Simulation summary

[DFT-r2SCAN] GeMn3Ti2 (P63/mmc): enthalpy of formation = -0.3 eV per atom
[DFT-r2SCAN] B4NbV (P6/mmm): enthalpy of formation = -0.8 eV per atom
[DFT-r2SCAN] Zn4TeSe3 (I-42m): enthalpy of formation = -0.8 eV per atom
[DFT-r2SCAN] N4Ti3Zr (R-3m): enthalpy of formation = -1.9 eV per atom